- Ti₂TcSi₆ [C222], (101) face: r2SCAN work function φ 4.3 eV
- Ru₂Ge [Pnma], (013) face: r2SCAN work function φ 4.7 eV
- Nb6GaSn [Pm-3], (111) surface: r2SCAN work function φ 3.8 eV
- Gd3InO [Pm-3m], (110) surface: r2SCAN+rVV10 work function φ 2.8 eV